Calculated properties

Task: estimate the rev-vdW-DF2//r²SCAN+rVV10 result for the reaction Mo(CO)6 → Mo(CO)5* + CO at a full inhibitor layer of ethanethiol (bound by EtSH + OH* → C2H5S* + H2O; 4.5 per nm²) on amorphous Al2O3 surface with an OH density of 7.2 nm⁻² (1.11 nm² cell) (remark: not checked against measurements; from a constrained structure, not a true saddle; one patch of a glass that a learned potential made; the slab has a lower form).
Answer: transition-state energy (relative to the separated reactants) 2.49 eV and activation barrier (from the adsorbed state) 2.87 eV

Q: What does ωB97M-V//ωB97X-D3(BJ) give for gaseous PtOCl⁺ (cation of: chlorooxoplatinum)?
A: The ground-state spin multiplicity is 3.

Q: What does RPBE//rev-vdW-DF2 give for the reaction OH* → H* + O* on Ru(0001) (remark: not checked against measurements)?
A: The reaction energy (each species adsorbed separately) is -0.67 eV.

Task: estimate the HSE06 on r²SCAN geometries result for an In atom (with a share of the trapped electrons; neighbours O at 2.14, 2.19, 2.25, 2.32 and 2.40 Å; nearest metal Zn at 2.73 Å; 2.82 Å from the defect) at interstitial H (charge -1; as a hydroxyl; nearest metals Zn at 2.4 Å, Zn at 2.6 Å, In at 2.8 Å, In at 2.8 Å and In at 2.9 Å) in InGaZnO4 (amorphous) (remark: such values missed their lab check, which had only other elements; a learned potential made the glass; it may ionize in a larger cell; metals trap two of the electrons, and in HSE06 such forms are almost never as stable as charge +1).
Answer: quadrupole coupling C_Q of ¹¹⁵In 277 MHz and field-gradient asymmetry η 0.89

Q: What does PBEsol on r²SCAN+rVV10 geometries give for a tetragonal BaTiO3(001) film (space group P4mm) between two short-circuited LaO-terminated LaNiO3(001) electrodes (17 cation planes thick, ending in TiO2, cubic perovskite LaNiO3 strained to fit the film, abrupt single-domain model) (remark: the same calculation in HSE06 missed its lab check; carriers spilled into the film in r2SCAN+rVV10, so barriers and fields reflect a pinned band edge, not the interface)?
A: The electron barrier (interface that the polarization points away from) is 0.46 eV, the electron barrier (interface that the polarization points toward) is -0.38 eV, the hole barrier (interface that the polarization points away from) is 1.34 eV and the hole barrier (interface that the polarization points toward) is 2.18 eV.

Q: What does r2SCAN give for the Σ35 (513)[11-2] symmetric tilt grain boundary in fcc Au (remark: this method missed its lab check)?
A: The grain boundary energy is 0.399 J/m² and the excess volume per area is 0.32 Å.

Q: What does ωB97M-V//PBE0-D3(BJ) give for the gas-phase reaction Pt(dmamp)2 → Pt(dmamp) + dmamp (dmamp: 1-dimethylamino-2-methyl-2-propoxo) (remark: not checked against measurements)?
A: The bond dissociation enthalpy at 298 K is 520.4 kJ/mol, the Gibbs energy of reaction at 298 K and 1 bar is 442 kJ/mol, the Gibbs energy of reaction at 500 K and 1 bar is 387 kJ/mol and the Gibbs energy of reaction at 700 K and 1 bar is 334 kJ/mol.

Q: What does rev-vdW-DF2 give for the step Si2H6* + F* → SiH3SiH2* + HF* on Mo(110) with a preadsorbed F coverage of 7.1 nm⁻² (1.12 nm² cell) (remark: not checked against measurements; the layer rearranges into a higher form than its reference, and a lower one may exist; an adsorbate has partly split; an adsorbed state may be short-lived; it may split as it lands)?
A: The reaction energy (each species adsorbed separately) is -0.02 eV.